Calculations on SnBe₂SiAs₄ (I4̄) with r²SCAN yield a mean Bader charge (Be) of 1.57 e, a mean Bader charge (Sn) of 0.81 e, a mean Bader charge (Si) of 1.22 e and a mean Bader charge (As) of -1.29 e.

Calculations on LaGaSb2 (C2221) with r2SCAN+rVV10 yield a mean Bader charge (La) of 1.50 e, a mean Bader charge (Ga) of 0.06 e and a mean Bader charge (Sb) of -0.78 e.

With r²SCAN, we obtain for GaCaSr (Pnma) a mean Bader charge (Sr) of 1.24 e, a mean Bader charge (Ca) of 1.22 e and a mean Bader charge (Ga) of -2.46 e.

Calculations on Li₁₂Na₃RbSi₄O₁₆ (I4/m) with r²SCAN yield a mean Bader charge (Rb) of 0.84 e, a mean Bader charge (Na) of 0.88 e, a mean Bader charge (Li) of 0.89 e, a mean Bader charge (Si) of 3.29 e and a mean Bader charge (O) of -1.71 e.

Calculations on Cu₂Mg₂La (I4/mmm) with r²SCAN yield a mean Bader charge (La) of 1.41 e, a mean Bader charge (Mg) of 1.28 e and a mean Bader charge (Cu) of -1.98 e.

With r2SCAN+rVV10, we obtain for MgMnSb2S4Br2 (C2/m) a mean Bader charge (Mg) of 1.71 e, a mean Bader charge (Mn) of 1.29 e, a mean Bader charge (Sb) of 1.31 e, a mean Bader charge (S) of -1.00 e and a mean Bader charge (Br) of -0.81 e.

With r²SCAN, we obtain for In₃Sc₇N₂ (Cmmm) a mean Bader charge (Sc) of 1.45 e, a mean Bader charge (In) of -2.01 e and a mean Bader charge (N) of -2.07 e.

Calculations on LaYMg14 (Amm2) with r²SCAN yield a mean Bader charge (La) of -0.02 e, a mean Bader charge (Y) of 0.70 e and a mean Bader charge (Mg) of -0.05 e.

With r²SCAN, we obtain for Zn₄MgTh (P6/mmm) a mean Bader charge (Th) of 1.58 e, a mean Bader charge (Mg) of 1.56 e and a mean Bader charge (Zn) of -0.79 e.

Calculations on AlCuZr (Imm2) with r²SCAN yield a mean Bader charge (Zr) of 1.38 e, a mean Bader charge (Cu) of -1.81 e and a mean Bader charge (Al) of 0.43 e.

Calculations on Rh₂Se₃ (Pbcn) with r²SCAN yield a mean Bader charge (Rh) of 0.33 e and a mean Bader charge (Se) of -0.22 e.

Calculations on AuO₂H (P1̄) with r²SCAN yield a mean Bader charge (Au) of 1.26 e, a mean Bader charge (O) of -0.96 e and a mean Bader charge (H) of 0.65 e.